Simulation summary

## RbAg$_3$Nb$_4$O$_{12}$ in Cm
HSE06 hybrid DFT results
computed band gap: 3.52 eV